[r²SCAN-D4/SMD//B3LYP-D4] the aqueous cleavage of the Si-O bond of SiF3-OB(OH)3⁻ (a cluster model of borosilicate glass) by HF, 3 further explicit waters, etchant at 1 mol/L, associative path (remark: this method missed its lab check; in ωB97M-V/SMD it lies below a neighboring minimum, so is no barrier from that side): Gibbs energy of the fourth transition state relative to the separated reactants (H transfer, 25 °C) = -28.6 kJ/mol